Calculated properties

formula, symmetry, case, method, remark, γ_surf [J/m2]
GeSb2SnTe5(010), Cm, slab thickness = 12.4 Å, DFT (r2SCAN), doubtful: it includes the strain energy of another functional's geometry, 0.15